Relaxed structures from a DFT study of Cl on Sb's site in Al8SbAs7 (F-43m)

They can include metastable forms and reference structures, such as a clean host or a free molecule. Learned potentials proposed many of the starting structures, and made any amorphous part.

A periodic cell (Al64As56ClSb7), relaxed in r2SCAN:
128
Lattice="-11.485 0 11.485 0 11.485 11.485 -11.485 11.485 0" pbc="T T T"
As -8.616 8.629 0.034
As -2.854 2.849 0.1
Cl -11.283 11.387 0.105
As -2.839 0.021 2.842
As -0.006 2.826 2.822
As -5.738 2.873 2.872
As -8.605 5.748 2.88
As -11.443 8.616 2.872
As -5.73 8.609 2.88
As -8.612 11.459 2.863
Al -4.303 4.314 4.299
Al -7.165 7.177 4.312
Al -10.036 10.055 4.338
Al -12.901 12.916 4.321
As -8.601 2.873 5.737
As -2.862 2.873 5.731
As -5.73 5.739 5.745
As -14.346 8.623 5.734
As -8.603 8.608 5.742
As -11.478 11.486 5.749
Al -7.175 4.313 7.173
Al -10.009 7.216 7.214
Al -4.303 7.186 7.171
Al -12.911 10.049 7.18
Al -7.212 10.013 7.216
Al -10.041 12.921 7.178
Al -15.724 12.974 7.231
Al -12.966 15.737 7.232
As -8.636 0.017 8.649
As -11.366 2.841 8.63
As -5.737 2.874 8.609
As -8.605 5.745 8.611
As -14.356 5.815 8.615
As -2.863 5.752 8.61
As -17.229 8.623 8.618
As -11.474 8.617 8.607
As -5.737 8.613 8.611
As -2.839 11.383 8.638
As -14.349 11.481 8.613
As -8.61 11.483 8.606
As -11.474 14.359 8.612
As -5.8 14.36 8.618
As -0.006 8.658 8.654
Al -10.043 4.328 10.043
Al -12.917 7.204 10.045
Al -7.239 7.247 9.983
Al -9.984 9.993 9.983
Al -4.328 10.059 10.044
Al -7.198 12.93 10.045
Al -12.969 12.979 9.992
Al -15.724 15.738 9.994
Al -15.784 10.05 10.053
Al -18.635 12.918 10.053
Al -10.041 15.794 10.051
Al -12.903 18.65 10.053
As -8.639 2.835 11.467
As -11.487 5.747 11.472
Sb -5.743 5.749 11.483
As -14.354 8.617 11.488
As -8.611 8.615 11.49
As -2.842 8.642 11.461
As -17.214 11.485 11.485
Sb -11.473 11.485 11.487
As -5.749 11.494 11.475
As -14.349 14.358 11.489
As -8.61 14.364 11.488
As -11.479 17.223 11.484
Al -12.918 4.328 12.913
Al -10.054 7.176 12.906
Al -18.623 10.048 12.928
Al -7.173 10.06 12.908
Al -15.784 12.919 12.921
Al -4.331 12.925 12.916
Al -12.91 15.792 12.922
Al -10.039 18.636 12.919
Al -15.745 7.219 12.957
Al -12.977 9.992 12.977
Al -21.451 12.945 12.977
Al -9.98 12.988 12.98
Al -18.729 15.719 12.982
Al -7.218 15.754 12.965
Al -15.72 18.734 12.989
Al -13.015 21.399 13.054
As -8.612 5.747 14.349
As -11.47 8.616 14.35
As -17.227 14.352 14.348
As -14.344 17.235 14.349
As -14.348 5.744 14.355
As -5.748 8.617 14.352
As -14.353 11.482 14.352
As -8.61 11.475 14.352
As -11.472 14.363 14.352
Al -12.975 7.247 15.722
Al -18.697 12.968 15.749
Al -7.24 12.986 15.72
Al -21.465 15.718 15.712
Al -15.721 21.469 15.721
Al -15.743 10.017 15.754
Al -10.052 10.06 15.791
Al -12.911 12.923 15.764
Al -15.79 15.8 15.776
Al -10.005 15.754 15.754
Al -18.649 18.652 15.802
Al -12.959 18.7 15.757
Sb -11.473 5.751 17.22
As -14.348 8.613 17.224
As -8.61 8.618 17.218
As -11.482 11.493 17.218
Sb -5.746 11.485 17.22
As -20.099 14.353 17.219
As -14.345 14.353 17.151
As -17.216 17.225 17.231
Sb -17.16 11.552 17.291
Sb -11.548 17.156 17.294
Al -12.913 10.054 18.64
Al -10.033 12.922 18.636
Al -18.67 15.801 18.658
Al -21.461 18.745 18.739
Al -15.792 18.685 18.657
Al -18.732 21.471 18.736
Al -15.608 13.084 18.834
Al -13.091 15.602 18.854
As -20.098 17.236 20.103
Al -13.583 13.599 20.86
Al -15.622 15.635 21.384
Al -18.706 18.716 21.488
Al -21.447 21.473 21.504
Sb -17.176 17.175 22.912

A periodic cell (Al32As28ClSb3), relaxed in r2SCAN with forces of up to 0.12 eV/Å left:
64
Lattice="0 11.485 0 -11.485 0 0 0 0 11.485" pbc="T T T"
As -2.855 2.851 0.021
Sb -5.748 5.74 0
As -8.636 8.633 0.023
Al -4.322 1.44 1.439
Al -1.45 4.312 1.438
Al -10.05 7.167 1.439
Al -7.177 10.04 1.438
Al -7.269 4.22 1.51
Al -4.242 7.246 1.509
Al -9.873 1.619 1.616
Al -1.601 9.892 1.59
As -2.862 0.032 2.855
As -5.735 2.867 2.866
As -0.039 2.861 2.856
As -2.871 5.737 2.866
As -8.622 5.754 2.866
As -11.459 8.629 2.852
As -5.753 8.618 2.865
As -8.63 11.452 2.855
Al -7.261 1.504 4.223
Al -9.984 4.227 4.223
Al -1.513 7.246 4.238
Al -4.244 9.976 4.237
Al -1.446 1.438 4.319
Al -4.309 4.3 4.303
Al -7.19 7.181 4.303
Al -10.052 10.042 4.317
Sb -5.747 0.004 5.745
As -0.002 0.001 5.742
As -8.612 2.877 5.739
As -2.872 2.868 5.731
As -5.744 5.746 5.736
Sb -0.001 5.74 5.744
As -8.622 8.618 5.732
As -2.872 8.618 5.746
Al -10.045 1.447 7.163
Al -7.182 4.307 7.177
Al -4.311 7.179 7.182
Al -1.448 10.043 7.17
Al -4.229 1.503 7.255
Al -1.513 4.223 7.26
Al -9.987 7.26 7.255
Al -7.266 9.976 7.26
As -8.633 0.04 8.626
As -11.453 2.855 8.629
As -5.743 2.876 8.607
As -8.614 5.746 8.607
As -2.873 5.751 8.615
As -5.737 8.617 8.616
As -0.034 8.632 8.628
As -2.856 11.458 8.631
Al -1.569 1.561 9.919
Al -9.914 9.907 9.903
Al -7.167 1.443 10.037
Al -4.231 4.229 9.982
Al -10.047 4.322 10.037
Al -1.446 7.164 10.044
Al -7.26 7.258 9.981
Al -4.323 10.043 10.044
As -8.628 2.862 11.435
As -5.747 0.001 11.482
As -0.003 5.742 11.482
As -2.862 8.626 11.45
Cl -0.034 11.469 11.465

A periodic cell (Al64As56ClSb7, charge +1, atomic moments summing to 0.3 μB), relaxed in r2SCAN:
128
Lattice="-11.485 0 11.485 0 11.485 11.485 -11.485 11.485 0" pbc="T T T"
As -2.836 2.839 0.023
As -8.642 8.645 0.027
As -2.83 0.019 2.827
As -11.461 8.654 2.832
As -5.738 2.87 2.87
As -0.08 2.872 2.875
As -8.612 5.744 2.872
As -2.874 5.742 2.873
As -5.74 8.61 2.873
As -8.612 11.404 2.87
Al -4.308 4.31 4.309
Al -7.173 7.176 4.31
Al -10.054 10.052 4.337
Al -12.922 12.915 4.336
As -8.616 2.87 5.747
As -2.874 2.871 5.741
Sb -11.488 5.748 5.743
As -5.741 5.742 5.742
As -14.351 8.619 5.742
As -8.61 8.611 5.742
As -2.876 8.607 5.739
Sb -17.224 11.481 5.741
As -11.485 11.486 5.752
As -8.616 14.353 5.768
Al -7.174 4.31 7.175
Al -9.99 7.242 7.241
Al -4.309 7.175 7.174
Al -7.232 10.006 7.23
Al -12.917 10.053 7.18
Al -10.049 12.923 7.186
Al -15.728 12.981 7.24
Al -12.965 15.737 7.229
As -8.651 0.022 8.65
As -5.743 2.871 8.609
As -14.353 5.748 8.614
As -8.61 5.741 8.609
As -2.876 5.737 8.607
As -17.223 8.618 8.614
As -11.489 8.615 8.615
As -5.746 8.607 8.607
As -0.035 8.626 8.624
As -14.354 11.479 8.614
As -8.613 11.49 8.615
As -2.861 11.452 8.622
As -11.48 14.356 8.614
As -5.743 14.356 8.615
As -8.614 17.227 8.617
As -11.462 2.835 8.651
Al -7.231 7.23 10.005
Al -9.986 9.991 9.99
Al -4.342 10.048 10.048
Al -15.787 10.053 10.05
Al -18.629 12.916 10.048
Al -7.178 12.921 10.048
Al -12.979 12.984 9.988
Al -15.738 15.737 10.002
Al -10.051 15.792 10.048
Al -12.924 18.63 10.048
Al -10.052 4.342 10.053
Al -12.916 7.182 10.051
As -8.607 2.871 11.403
Cl -0.133 11.352 11.385
Sb -17.224 5.746 11.479
As -11.481 5.754 11.487
As -14.352 8.615 11.479
As -8.611 8.616 11.488
As -2.856 8.63 11.45
As -17.213 11.487 11.484
Sb -11.485 11.485 11.482
As -5.749 11.485 11.481
As -14.352 14.357 11.488
As -8.614 14.356 11.478
Sb -17.233 17.22 11.511
As -11.485 17.222 11.482
Al -12.915 4.343 12.916
Al -10.045 7.19 12.922
Al -18.626 10.054 12.915
Al -7.178 10.052 12.918
Al -15.781 12.925 12.92
Al -4.331 12.913 12.914
Al -12.92 15.794 12.917
Al -10.056 18.638 12.916
Al -12.985 21.466 12.947
Al -15.726 7.242 12.977
Al -12.977 9.992 12.981
Al -9.991 12.98 12.977
Al -18.755 15.7 13.011
Al -7.236 15.733 12.971
Al -15.727 18.729 12.983
Al -21.006 13.452 13.446
As -8.613 5.768 14.354
As -11.479 8.615 14.356
As -5.742 8.619 14.353
As -14.353 11.489 14.355
As -8.614 11.479 14.354
As -17.2 14.353 14.352
As -11.491 14.356 14.355
As -14.35 17.229 14.353
Al -12.963 7.231 15.736
Al -15.736 10.005 15.737
Al -18.756 13.012 15.697
Al -7.238 12.974 15.732
Al -21.44 15.698 15.695
Al -9.998 15.733 15.732
Al -12.986 18.74 15.715
Al -15.718 21.471 15.714
Al -10.05 10.051 15.789
Al -12.921 12.922 15.789
Al -15.793 15.802 15.794
Al -18.656 18.667 15.794
As -8.614 8.618 17.224
Sb -17.236 11.51 17.216
As -11.487 11.485 17.217
As -14.352 14.357 17.225
Sb -22.942 17.218 17.217
As -17.227 17.231 17.226
Al -12.92 10.051 18.625
Al -10.058 12.913 18.636
Al -15.734 12.988 18.718
Al -12.987 15.726 18.73
Al -18.658 15.801 18.66
Al -21.468 18.726 18.721
Al -15.797 18.662 18.652
Al -18.734 21.469 18.731
Al -13.019 12.983 21.44
Al -21.47 21.432 21.442
Al -15.723 15.726 21.464
Al -18.732 18.735 21.463

A periodic cell (Al32As28ClSb3, charge +1, atomic moments summing to 0.2 μB), relaxed in r2SCAN with forces of up to 0.11 eV/Å left:
64
Lattice="0 11.485 0 -11.485 0 0 0 0 11.485" pbc="T T T"
As -2.853 2.847 0.029
As -8.641 8.635 0.031
Al -4.332 1.434 1.436
Al -1.444 4.323 1.436
Al -10.056 7.157 1.436
Al -7.165 10.047 1.435
Al -7.262 4.228 1.505
Al -4.244 7.246 1.504
Al -9.912 1.579 1.57
Al -1.561 9.929 1.55
As -11.457 8.633 2.849
As -2.857 0.032 2.85
As -5.739 2.87 2.868
As -0.04 2.853 2.854
As -2.875 5.738 2.869
As -8.62 5.75 2.868
As -5.752 8.615 2.869
As -8.637 11.45 2.853
Al -7.258 1.501 4.227
Al -9.989 4.232 4.228
Al -1.509 7.245 4.238
Al -4.245 9.98 4.238
Al -1.442 1.431 4.328
Al -4.314 4.307 4.309
Al -7.183 7.175 4.309
Al -10.057 10.047 4.328
Sb -5.751 0.003 5.745
As -0.004 0 5.744
As -8.611 2.879 5.738
As -2.874 2.87 5.734
As -5.743 5.747 5.736
Sb -0.002 5.739 5.746
As -8.619 8.615 5.734
As -2.875 8.614 5.745
Al -10.048 1.442 7.151
Al -7.175 4.314 7.17
Al -4.315 7.174 7.177
Al -1.444 10.047 7.16
Al -4.231 1.499 7.253
Al -1.511 4.224 7.259
Al -9.989 7.258 7.252
Al -7.264 9.979 7.257
As -8.635 0.044 8.629
As -11.447 2.853 8.63
As -5.742 2.879 8.605
As -8.611 5.747 8.605
As -2.874 5.749 8.614
As -5.74 8.615 8.613
As -0.038 8.632 8.633
As -2.855 11.453 8.635
Al -1.547 1.544 9.936
Al -9.937 9.934 9.927
Al -7.154 1.44 10.041
Al -4.231 4.23 9.985
Al -10.049 4.334 10.041
Al -7.259 7.258 9.984
Al -4.334 10.047 10.049
Al -1.442 7.155 10.05
As -8.629 2.86 11.435
As -2.858 8.631 11.45
As -5.748 0.001 11.483
Sb -5.75 5.74 11.481
As -0.004 5.74 11.483
Cl -0.035 11.463 11.482

A periodic cell (Al32As28ClSb3, charge +2), relaxed in HSE06:
64
Lattice="0 11.485 0 -11.485 0 0 0 0 11.485" pbc="T T T"
As -2.85 2.845 0.028
As -8.644 8.638 0.028
Al -4.334 1.428 1.429
Al -1.436 4.329 1.429
Al -10.063 7.155 1.429
Al -7.161 10.054 1.428
Al -7.247 4.242 1.503
Al -4.252 7.238 1.506
Al -9.927 1.564 1.553
Al -1.561 9.93 1.551
As -8.64 11.455 2.85
As -2.857 0.028 2.852
As -5.738 2.869 2.866
As -0.035 2.85 2.85
As -2.875 5.733 2.869
As -8.62 5.752 2.866
As -11.463 8.634 2.85
As -5.756 8.615 2.868
Al -7.245 1.502 4.24
Al -9.987 4.245 4.24
Al -1.512 7.238 4.245
Al -4.252 9.977 4.245
Al -1.435 1.426 4.331
Al -4.319 4.311 4.314
Al -7.178 7.17 4.314
Al -10.064 10.055 4.331
Sb -5.746 0.001 5.744
As -0.004 0.001 5.743
As -8.614 2.875 5.743
As -2.872 2.868 5.732
As -5.744 5.745 5.738
Sb -0.005 5.742 5.744
As -8.621 8.618 5.732
As -2.876 8.614 5.749
Al -10.055 1.435 7.149
Al -4.242 1.501 7.243
Al -1.508 4.237 7.245
Al -7.172 4.317 7.167
Al -9.988 7.246 7.241
Al -4.32 7.169 7.172
Al -7.251 9.982 7.243
Al -1.437 10.053 7.155
As -8.638 0.036 8.632
As -11.454 2.85 8.633
As -5.748 2.874 8.61
As -8.615 5.742 8.609
As -2.871 5.749 8.614
As -5.74 8.618 8.613
As -0.035 8.635 8.636
As -2.852 11.454 8.637
Al -1.535 1.534 9.946
Al -9.948 9.948 9.937
Al -7.153 1.433 10.049
Al -4.241 4.24 9.982
Al -10.056 4.335 10.048
Al -7.248 7.247 9.982
Al -1.436 7.152 10.056
Al -4.336 10.054 10.055
As -8.633 2.856 11.446
As -5.747 0.001 11.483
Sb -5.747 5.742 11.482
As -0.003 5.741 11.483
As -2.858 8.631 11.455
Cl -0.022 11.477 11.465

A periodic cell (Al32As28ClSb3, charge +1, net moment 1 μB), relaxed in HSE06:
64
Lattice="0 11.485 0 -11.485 0 0 0 0 11.485" pbc="T T T"
As -5.739 0.002 0.003
As -2.842 2.841 0.019
Sb -5.754 5.735 0.028
As -0.002 5.75 0.003
As -8.648 8.647 0.019
Al -4.318 1.434 1.439
Al -1.448 4.335 1.429
Al -10.055 7.171 1.439
Al -7.154 10.041 1.429
Al -7.274 4.216 1.522
Al -4.248 7.241 1.505
Al -1.52 9.97 1.48
Al -9.567 1.922 1.921
As -2.835 0.02 2.836
As -11.469 8.654 2.836
As -5.721 2.87 2.873
As -0.076 2.888 2.876
As -2.872 5.748 2.873
As -8.62 5.769 2.873
As -5.741 8.618 2.873
As -8.601 11.414 2.876
Al -7.26 1.515 4.226
Al -9.975 4.229 4.227
Al -1.495 7.247 4.243
Al -4.242 9.994 4.243
Al -1.44 1.431 4.331
Al -4.306 4.311 4.314
Al -7.178 7.183 4.314
Al -10.059 10.049 4.331
As -11.482 0.007 5.747
Sb -5.741 0.022 5.742
As -2.868 2.874 5.744
Sb -11.468 5.748 5.742
As -5.745 5.744 5.74
As -8.615 8.621 5.744
As -2.874 8.615 5.743
As -8.608 2.881 5.758
Al -10.046 1.443 7.165
Al -4.239 1.503 7.248
Al -1.495 4.245 7.246
Al -7.174 4.315 7.184
Al -4.318 7.172 7.173
Al -9.986 7.251 7.248
Al -7.244 9.994 7.245
Al -1.438 10.052 7.154
As -8.643 0.027 8.643
As -11.463 2.846 8.643
As -5.739 2.877 8.617
As -2.876 5.745 8.615
As -8.612 5.751 8.617
As -5.744 8.613 8.615
As -0.036 8.629 8.629
As -2.86 11.453 8.629
Al -7.152 1.43 10.046
Al -1.529 1.5 9.955
Al -4.245 4.245 10
Al -10.059 4.338 10.046
Al -7.244 7.244 10
Al -9.988 9.96 9.954
Al -1.442 7.155 10.053
Al -4.334 10.047 10.053
As -8.613 2.876 11.403
Cl -0.143 11.347 11.375
As -2.865 8.624 11.457

A periodic cell (Al32As28ClSb3), relaxed in HSE06:
64
Lattice="0 11.485 0 -11.485 0 0 0 0 11.485" pbc="T T T"
As -5.74 0.005 0.001
As -2.84 2.845 0.008
As 0.001 5.749 0.001
As -8.644 8.649 0.008
Sb -5.822 5.667 0.092
Al -4.301 1.432 1.436
Al -1.453 4.333 1.435
Al -10.057 7.188 1.436
Al -7.156 10.037 1.435
Al -4.275 7.215 1.492
Al -1.528 9.962 1.479
Al -7.386 4.104 1.614
Al -9.38 2.109 2.102
As -2.831 0.015 2.837
As -0.097 2.876 2.845
As -11.475 8.659 2.836
As -8.613 11.393 2.845
As -5.669 2.863 2.882
As -8.626 5.821 2.882
As -2.87 5.761 2.871
As -5.729 8.619 2.87
Al -7.319 1.567 4.158
Al -9.922 4.17 4.158
Al -1.435 1.449 4.319
Al -4.285 4.312 4.317
Al -7.177 7.205 4.317
Al -1.484 7.241 4.25
Al -4.248 10.005 4.25
Al -10.04 10.054 4.318
As -11.476 0.014 5.737
Sb -5.773 0.053 5.708
Sb -11.437 5.716 5.709
As -5.745 5.745 5.739
As -2.872 8.617 5.743
As -8.598 2.891 5.789
As -2.864 2.874 5.754
As -8.616 8.625 5.753
Al -1.433 10.057 7.148
Al -10.041 1.449 7.17
Al -4.249 1.495 7.235
Al -7.17 4.319 7.203
Al -1.49 4.257 7.238
Al -9.994 7.24 7.235
Al -4.317 7.172 7.175
Al -7.232 9.999 7.237
As -8.636 0.02 8.636
As -11.47 2.852 8.637
As -5.727 2.876 8.618
As -2.883 5.743 8.621
As -8.613 5.762 8.618
As -5.746 8.606 8.621
As -0.037 8.626 8.622
As -2.863 11.452 8.623
Al -9.988 9.961 9.947
Al -7.16 1.44 10.04
Al -1.526 1.498 9.951
Al -10.05 4.329 10.039
Al -4.267 4.258 10.021
Al -7.231 7.221 10.021
Al -1.444 7.154 10.053
Al -4.335 10.045 10.052
Cl -0.163 11.33 11.349
As -8.66 2.829 11.362
As -2.879 8.61 11.457

A periodic cell (Al32As28ClSb3, charge +2), relaxed in DD-RSH-CAM:
64
Lattice="0 11.485 0 -11.485 0 0 0 0 11.485" pbc="T T T"
As -2.848 2.842 0.028
As -8.646 8.64 0.028
Al -4.334 1.428 1.429
Al -1.436 4.328 1.429
Al -10.063 7.155 1.429
Al -7.161 10.054 1.428
Al -9.933 1.558 1.546
Al -7.248 4.241 1.503
Al -4.25 7.239 1.505
Al -1.556 9.935 1.546
As -2.855 0.028 2.85
As -0.035 2.848 2.849
As -11.462 8.635 2.849
As -8.642 11.454 2.848
As -5.738 2.869 2.866
As -2.875 5.734 2.868
As -8.62 5.751 2.865
As -5.756 8.615 2.868
Al -7.246 1.501 4.239
Al -9.988 4.244 4.239
Al -1.511 7.239 4.243
Al -4.25 9.978 4.244
Al -1.435 1.426 4.331
Al -4.319 4.311 4.314
Al -7.178 7.17 4.314
Al -10.064 10.055 4.331
Sb -5.746 0.001 5.744
As -0.004 0.001 5.744
As -8.614 2.875 5.742
As -2.872 2.868 5.733
As -5.744 5.745 5.738
Sb -0.005 5.742 5.744
As -8.621 8.618 5.732
As -2.876 8.614 5.749
Al -10.055 1.435 7.149
Al -4.24 1.5 7.245
Al -1.507 4.235 7.246
Al -7.172 4.317 7.168
Al -9.989 7.248 7.243
Al -4.32 7.169 7.173
Al -7.252 9.982 7.245
Al -1.437 10.053 7.155
As -8.639 0.037 8.633
As -11.454 2.848 8.635
As -5.747 2.874 8.609
As -8.615 5.742 8.609
As -2.871 5.749 8.614
As -5.74 8.618 8.613
As -0.036 8.637 8.638
As -2.85 11.454 8.639
Al -9.954 9.954 9.943
Al -7.153 1.433 10.049
Al -1.529 1.528 9.951
Al -4.24 4.238 9.983
Al -10.056 4.335 10.048
Al -7.25 7.248 9.983
Al -1.435 7.152 10.056
Al -4.336 10.054 10.055
As -8.635 2.855 11.445
As -5.747 0.001 11.483
Sb -5.747 5.742 11.482
As -0.003 5.741 11.483
As -2.856 8.633 11.454
Cl -0.023 11.477 11.466

A periodic cell (Al32As28ClSb3, charge +1, net moment 1 μB), relaxed in DD-RSH-CAM:
64
Lattice="0 11.485 0 -11.485 0 0 0 0 11.485" pbc="T T T"
As -5.739 0.002 0.003
As -2.84 2.839 0.02
Sb -5.752 5.737 0.026
As -0.002 5.751 0.003
As -8.65 8.649 0.02
Al -4.318 1.434 1.44
Al -1.448 4.334 1.428
Al -10.055 7.171 1.439
Al -7.155 10.041 1.428
Al -7.272 4.217 1.519
Al -4.246 7.244 1.505
Al -1.514 9.976 1.474
Al -9.58 1.909 1.908
As -2.834 0.021 2.834
As -11.469 8.656 2.834
As -5.722 2.87 2.873
As -0.075 2.887 2.875
As -2.871 5.747 2.873
As -8.62 5.767 2.873
As -5.742 8.618 2.873
As -8.602 11.414 2.875
Al -7.259 1.512 4.228
Al -9.977 4.231 4.228
Al -1.496 7.249 4.241
Al -4.24 9.993 4.242
Al -1.44 1.43 4.332
Al -4.307 4.311 4.314
Al -7.178 7.182 4.314
Al -10.06 10.049 4.332
As -11.482 0.007 5.748
Sb -5.739 0.021 5.744
As -2.868 2.874 5.743
As -5.745 5.744 5.74
Sb -11.469 5.75 5.744
As -8.615 8.621 5.743
As -2.874 8.615 5.744
As -8.609 2.881 5.756
Al -10.046 1.444 7.165
Al -1.496 4.243 7.248
Al -7.174 4.315 7.184
Al -4.318 7.172 7.173
Al -7.246 9.993 7.247
Al -1.438 10.051 7.155
Al -4.236 1.504 7.251
Al -9.986 7.253 7.251
As -8.644 0.028 8.644
As -11.462 2.845 8.645
As -5.739 2.878 8.617
As -2.876 5.746 8.615
As -8.612 5.75 8.617
As -5.744 8.614 8.615
As -0.036 8.631 8.631
As -2.858 11.453 8.631
Al -7.151 1.429 10.046
Al -1.523 1.494 9.961
Al -4.243 4.243 10
Al -10.06 4.338 10.046
Al -7.246 7.246 10
Al -9.994 9.965 9.96
Al -1.443 7.156 10.053
Al -4.333 10.046 10.053
As -8.613 2.876 11.403
Cl -0.143 11.348 11.376
As -2.863 8.626 11.456

A periodic cell (Al32As28ClSb3), relaxed in DD-RSH-CAM with forces of up to 0.10 eV/Å left:
64
Lattice="0 11.485 0 -11.485 0 0 0 0 11.485" pbc="T T T"
As -5.742 0.008 0.003
As -2.836 2.841 0.014
As -11.481 5.747 0.003
As -8.648 8.652 0.014
Sb -5.816 5.673 0.084
Al -4.303 1.433 1.439
Al -1.456 4.336 1.435
Al -10.057 7.187 1.439
Al -7.153 10.034 1.435
Al -4.265 7.224 1.49
Al -1.525 9.966 1.476
Al -7.385 4.104 1.606
Al -9.388 2.101 2.095
As -2.826 0.021 2.834
As -0.1 2.874 2.84
As -11.469 8.664 2.834
As -8.615 11.389 2.84
As -5.676 2.863 2.883
As -8.627 5.813 2.882
As -2.874 5.762 2.871
As -5.727 8.616 2.871
Al -7.32 1.559 4.158
Al -9.93 4.169 4.158
Al -1.489 7.25 4.242
Al -4.239 10.001 4.243
Al -1.435 1.45 4.32
Al -4.287 4.31 4.315
Al -7.179 7.202 4.314
Al -10.039 10.054 4.321
As -11.474 0.016 5.736
Sb -5.763 0.049 5.717
Sb -11.441 5.726 5.718
As -5.747 5.743 5.735
As -2.874 8.616 5.745
As -8.597 2.892 5.782
As -2.867 2.874 5.753
As -8.615 8.622 5.753
Al -1.433 10.057 7.145
Al -10.039 1.451 7.166
Al -4.238 1.497 7.249
Al -1.494 4.248 7.247
Al -7.171 4.318 7.202
Al -4.319 7.17 7.174
Al -9.992 7.252 7.249
Al -7.241 9.995 7.246
As -8.641 0.026 8.64
As -11.464 2.847 8.641
As -5.727 2.879 8.618
As -2.883 5.745 8.619
As -8.609 5.762 8.617
As -5.744 8.607 8.618
As -0.048 8.631 8.629
As -2.858 11.442 8.629
Al -9.991 9.963 9.95
Al -7.158 1.441 10.038
Al -1.524 1.494 9.953
Al -10.049 4.33 10.037
Al -4.256 4.251 10.018
Al -7.238 7.233 10.017
Al -1.444 7.149 10.055
Al -4.34 10.046 10.055
Cl -0.17 11.323 11.34
As -8.662 2.827 11.36
As -2.873 8.617 11.45
